compound	space group	method	narrowing of HSE06's band gap by spin-orbit coupling [eV]
PbLaS	Pmmn	HSE06 with spin-orbit coupling	0.00
LuBiO2	R-3m	HSE06 with spin-orbit coupling	0.00